First-principles data

compound  symmetry  case  functional  theoretical band gap [eV]  expt.
WTiN2  P-6m2  -  DFT (PBEsol)  0.00  -
zinc-blende ZnS  F-43m  at 10 GPa  DFT-LDA  2.55  ZnS (cubic, F-43m) at ambient pressure: band gap = 3.8 eV (single crystal)